Simulation summary

## Al2Ti2TaNbO12 (space group Cm)
r²SCAN results
mass density: 5.49 g/cc
E_hull (compound itself excluded from the hull): 28 meV per atom
cohesive energy (E_coh): 6.79 eV atom⁻¹